First-principles data

formula	space group	method	remark	result	expt.
Pt4GdSi2	Cmmm	DFT (PBE)	-	density 13.88 g/cm³; energy above competing phases 121 meV/atom; cohesive energy 5.85 eV/atom; states at Fermi level 0.79 per eV per atom	-
RhSrBaH5	P4/nmm	HSE06 hybrid DFT	-	calculated band gap 0.90 eV	-
ScOBr·H2O	P21/m	r2SCAN+rVV10	-	net magnetic moment 0.00 μB per atom	-
MgCu2I4	P-3m1	r2SCAN+rVV10	-	formation energy -0.63 eV per atom	-
Mn3Ca7F20	P2_1/c	r2SCAN+U	the magnetic order is undecided	net magnetic moment 0.00 μB per atom	-
SbO2F	Pnma	r2SCAN+rVV10	-	formation energy -1.76 eV per atom	-
ReBeCa2N4	I-4	r2SCAN+rVV10	-	density 5.50 g/cm³; energy above competing phases 114 meV/atom; cohesive energy 5.32 eV/atom	-
VLiO2	I4_1/a	HSE06 hybrid DFT	-	calculated least direct gap 2.86 eV; density 4.20 g/cm³	VLiO2 (R-3m): density 4.4 g/cm³
Hg	P63/mmc	DFT (PBE)	-	formation energy -0.02 eV per atom	-
β-Pd3Mg	Pm-3m	DFT (PBE)	-	volume 15.6 Å³ per atom	-
Gd2CH2	P-3m1	r2SCAN meta-GGA	-	shear modulus 61 GPa; Young's modulus 151 GPa	-
BaRa2AsAt3	Pmmm	r2SCAN meta-GGA	-	density 5.88 g/cm³	-